Simulation summary

Within DFT (r2SCAN), tetragonal Cs2MgGeTe4 (I-42m, #121) is found to have a min. optical phonon freq. at Γ (imag. as negative) of 40.10 cm⁻¹.

Within DFT (r2SCAN), monoclinic cesium indium sulfide (CsInS2) (C2/c, #15) (constrained to the CsGaS2 lattice) is found to have a min. optical phonon freq. at Γ (imag. as negative) of 43.29 cm⁻¹, a mean high-frequency relative permittivity of 3.866 and a long-wavelength refractive index n_∞ averaged over polarisation directions of 1.966.

Within HSE03+SOC, tetragonal ordered Rb2S0.5Se0.5 (P4/mmm, #123) (biaxial ε_∥ = +0.5%, (001) plane) is found to have a min. optical phonon freq. at Γ (imag. as negative) of 45.00 cm⁻¹.

rhombohedral B6Si (R-3m, #166) was studied in PET-OMat-S (machine-learned potential), where its min. optical phonon freq. at Γ (imag. as negative) equals 181.0 cm⁻¹.

rhombohedral gallium telluride (GaTe) (R-3m, #166) (uniaxially strained by +1.5% along [11-20], zero transverse strain) was studied in r2SCAN+D3(BJ), where its min. optical phonon freq. at Γ (imag. as negative) equals 48.21 cm⁻¹.

Within DFT-PBEsol, tetragonal sodium copper carbide (NaCuC2) (P4/mmm, #123) (biaxial ε_∥ = -1%, (110) plane) is found to have a min. optical phonon freq. at Γ (imag. as negative) of 93.98 cm⁻¹.

monoclinic potassium magnesium zirconium sulfide (K2MgZrS4) (P2/m, #10) was studied in hybrid DFT (HSE06), where its min. optical phonon freq. at Γ (imag. as negative) equals 78.22 cm⁻¹.

In2Ga2S3Se (P3m1) was studied in rVV10, where its min. optical phonon freq. at Γ (imag. as negative) equals 19.70 cm⁻¹.

tetragonal Cd3Pt4Cu intermetallic (I4/mmm, #139) was studied in PET-OMAD-S (machine-learned potential), where its min. optical phonon freq. at Γ (imag. as negative) equals 70.64 cm⁻¹.

hexagonal manganese germanide (Mn3Ge) (P6_3/mmc, #194) was studied in DFT (r2SCAN) (remark: doubtful), where its min. optical phonon freq. at Γ (imag. as negative) equals 114.8 cm⁻¹.

hexagonal scandium hafnium nitride (ScHfN) (P-6m2, #187) was studied in hybrid DFT (HSE06), where its min. optical phonon freq. at Γ (imag. as negative) equals 52.35 cm⁻¹.

alpha-PbO2-type GeO2 (Pbcn) (+1.8% shear strain between [001] and [010]) was studied in DFT (r2SCAN), where its min. optical phonon freq. at Γ (imag. as negative) equals 195.6 cm⁻¹.

rhombohedral ordered Hg0.2Zn0.8S0.2Se0.8 (R3m, #160) (biaxial ε_∥ = +1%, (10-10) plane) was studied in MACE-MPA-0 (machine-learned potential), where its min. optical phonon freq. at Γ (imag. as negative) equals 23.59 cm⁻¹.

tetragonal FePd2Cu intermetallic (P4/mmm, #123) (-0.75% strain applied along the [001] axis) was studied in MACE-MPA-0 (machine-learned potential), where its min. optical phonon freq. at Γ (imag. as negative) equals 104.3 cm⁻¹.

Within DFT (LDA), rhombohedral Ga2Se2Te (R-3m, #166) (biaxial ε_∥ = -0.5%, (0001) plane) is found to have a min. optical phonon freq. at Γ (imag. as negative) of -26.01 cm⁻¹.

Pt3Pd (I4/mmm) (+3% biaxial strain in the (001) plane) was studied in EAM (force field), where its min. optical phonon freq. at Γ (imag. as negative) equals 97.66 cm⁻¹.

rhombohedral titanium indium nitride (Ti2InN) (R3m, #160) was studied in hybrid DFT (HSE06), where its min. optical phonon freq. at Γ (imag. as negative) equals 97.78 cm⁻¹.

Within DFT-PBEsol, tetragonal cadmium tin selenide (CdSnSe2) (P4/mmm, #123) (constrained to the CdPbSe2 lattice) is found to have a min. optical phonon freq. at Γ (imag. as negative) of 30.43 cm⁻¹.

Within DFT-PBEsol, rhombohedral BaMgAuAg intermetallic (R3m, #160) is found to have a min. optical phonon freq. at Γ (imag. as negative) of 64.55 cm⁻¹, a phonon-limited in-plane resistivity ρ_ab at 300 K of 14.20 μΩ cm, a c-axis electron-phonon resistivity at 300 K of 32.58 μΩ cm, a dimensionless electron–phonon coupling λ_el-ph of 0.355 and a mean free path l_e of conduction electrons at 300 K of 9.451 nm.

Within PET-OMat-S (machine-learned potential), rhombohedral yttrium gallium selenide (Y2Ga2Se) (R-3m, #166) is found to have a min. optical phonon freq. at Γ (imag. as negative) of 117.5 cm⁻¹.

Within PET-MAD-S 1.6 (machine-learned potential), trigonal ordered Cd0.75Hg0.25S0.5Te0.5 (P3m1, #156) (pressure: 6 GPa) is found to have a min. optical phonon freq. at Γ (imag. as negative) of 14.92 cm⁻¹.

Within DFT-PBEsol, trigonal In2NSb (P3m1, #156) (constrained to the In2NAs lattice) is found to have a min. optical phonon freq. at Γ (imag. as negative) of -34.85 cm⁻¹.

Within MEAM (force field), γ′-TiCo3 (biaxial ε_∥ = +1.5%, (001) plane) is found to have a min. optical phonon freq. at Γ (imag. as negative) of 166.7 cm⁻¹.

Within DFT (r2SCAN), cubic PtAlSn intermetallic (F-43m, #216) is found to have a min. optical phonon freq. at Γ (imag. as negative) of 166.3 cm⁻¹, a dimensionless electron–phonon coupling λ_el-ph of 0.420 and a mean free path l_e of conduction electrons at 300 K of 13.09 nm.

rhombohedral sodium lithium molybdenum fluoride (NaLi2MoF6) (R-3, #148) (-1.5% strain applied along the [0001] axis) was studied in MACE-MPA-0 (machine-learned potential), where its min. optical phonon freq. at Γ (imag. as negative) equals 108.3 cm⁻¹.

Within hybrid DFT (HSE06), cubic magnesium thallium nitride (Mg6Tl2N) (Fm-3m, #225) is found to have a min. optical phonon freq. at Γ (imag. as negative) of 64.25 cm⁻¹.

tetragonal Mg2Y3Lu intermetallic (P4/mmm, #123) was studied in DFT (r2SCAN), where its min. optical phonon freq. at Γ (imag. as negative) equals 67.19 cm⁻¹.

Within PET-OMat-S (machine-learned potential), orthorhombic ordered Sr2Si0.5Ge0.5O4 (F222, #22) (applied [100]–[001] shear of +0.75%) is found to have a min. optical phonon freq. at Γ (imag. as negative) of 73.76 cm⁻¹.

CrB-type TaB (biaxial ε_∥ = -0.8%, (001) plane) was studied in HSEsol, where its min. optical phonon freq. at Γ (imag. as negative) equals 174.2 cm⁻¹.

trigonal sodium yttrium scandium sulfide (Na2YScS4) (P-3m1, #164) was studied in PET-OMat-S (machine-learned potential), where its min. optical phonon freq. at Γ (imag. as negative) equals 38.64 cm⁻¹, its κ_l,avg (300 K) equals 3.372 W/(m·K), its κ_L perpendicular to c at 300 K equals 4.369 W/(m·K), its c-axis phonon thermal conductivity κ_ph at T = 300 K equals 1.379 W/(m·K) and its lattice thermal conductivity (κ_xx + κ_yy + κ_zz)/3 at 300 K with one isotope per element equals 3.380 W/(m·K).

hexagonal cesium potassium palladium germanide (CsKPdGe2) (P-6m2, #187) was studied in rev-vdW-DF2, where its min. optical phonon freq. at Γ (imag. as negative) equals 19.23 cm⁻¹.

Within DFT (r2SCAN), triclinic ordered Ba2SiSe0.5S3.5 (P1, #1) is found to have a min. optical phonon freq. at Γ (imag. as negative) of 52.82 cm⁻¹, a mean high-frequency relative permittivity of 4.503 and a long-wavelength refractive index n_∞ averaged over polarisation directions of 2.122.